DFT results

We ran r2SCAN+rVV10 on the band of the symmetric Si-Cl stretch of Cl bonded to Si (mixed with the motion of the slab's own bonds; skeletal bend at Al bonded to six O; one mode per cell) at the reacting site after the step O-H* + Si(nPr)Cl3 → O-Si(nPr)Cl2* + HCl on hydroxylated α-Al2O3(0001), with 15.3 bridging OH per nm² (1.4 nm² cell) (remark: such values missed their lab check in r2SCAN+rVV10; the product may have lower forms; less sure, as it couples to atoms that were held) and found that its harmonic frequency ω is 437 cm^-1 and its harmonic band position after H → D exchange is 439 cm^-1.
When the band of the antisymmetric deformation of CH3 bonded to C (2 modes per cell) at the reacting site after the step Pt(MeCp)Me3 → Pt(MeCp)Me2* + Me* on Ru(0001), with a quarter layer of O in hcp hollows (2×2) (1.0 nm² cell) is calculated with GGA-PBEsol (remark: such values missed their lab check in r2SCAN+rVV10; the product may have lower forms), the harmonic vibrational frequency (intensity-weighted average) is 1412 cm^-1.
We ran HSE06 at r2SCAN's lattice on a Mg-for-Si substitution adjacent to a C-on-Si antisite in 4H-SiC (4H polytype, charge +1, Cs symmetry, local vibrational mode: the 3rd highest of 4, mostly of atoms other than the defect's C, in a phonon gap) (remark: its lab check passed, but had no case like this; the ground state's spin is unsure) and found that its harmonic frequency ω is 686 cm^-1.
We ran GGA-PBEsol on the band of the rock of CH3 bonded to C (mixed with the C-C stretch of CH3 bonded to C; 2 modes per cell) at the reacting site after the step N-H* + Ru(EtCp)(dmpd) → N-Ru(EtCp)* + Hdmpd (dmpd = 2,4-dimethylpentadienyl) on β-Si3N4(0001) with NH2 and NH coverages of 6.0 and 6.0 nm⁻² (1.5 nm² surface cell) (remark: such values missed their lab check in r2SCAN+rVV10; the product may have lower forms) and found that its harmonic vibrational frequency (intensity-weighted average) is 1045 cm^-1.
When the band of the bend of CH bonded to two C and N (the higher in wavenumber of 2 such; 2 modes per cell) at the reacting site after the step SiH3(NiPr2) → SiH3* + NiPr2* on clean (110) surface of molybdenum (1.1 nm² surface cell) is calculated with r2SCAN+rVV10 (remark: such values missed their lab check in r2SCAN+rVV10; the product may have lower forms), the harmonic vibrational frequency (intensity-weighted average) is 1333 cm^-1.
When the band of the symmetric Rh-F stretch of F bonded to three Rh (one mode per cell) at the reacting site after the step MoF6 → MoF5* + F* on clean (111) surface of rhodium (1.0 nm² surface cell) is calculated with r2SCAN+rVV10 (remark: such values missed their lab check in r2SCAN+rVV10; the product may have lower forms), the harmonic frequency ω is 376 cm^-1.
We ran rev-vdW-DF2 on the band of the C-H stretch of CH bonded to two C and O (one mode per cell) at the reacting site after the step O-AlMe(OiPr)* + H2O → O-Al(OH)(OiPr)* + CH4 (earlier: AlMe2(OiPr) monomer binds at O-H and loses Me as CH4) on amorphous InGaZnO4 with a surface OH density of 6.9 nm⁻² (1.2 nm² surface cell) (remark: such values missed their lab check in r2SCAN+rVV10; one small patch, and a learned potential made the glass; the product may have lower forms) and found that its harmonic frequency ω is 2946 cm^-1.
We ran r2SCAN+rVV10 on the band of the Si-O stretch of OH bonded to Si (the lower in wavenumber of 2 such; one mode per cell) at the reacting site after the step O-SiMe3* + ZnEt2 → O-ZnEt* + SiMe3Et (earlier: SiMe3(NMe2) binds at O-H and loses NMe2 as HNMe2) on α-cristobalite SiO2(101) with a single-silanol density of 4.9 nm⁻² (1.6 nm² surface cell) (remark: such values missed their lab check in r2SCAN+rVV10; the product may have lower forms) and found that its harmonic frequency ω is 895 cm^-1 and its harmonic band position after H → D exchange is 895 cm^-1.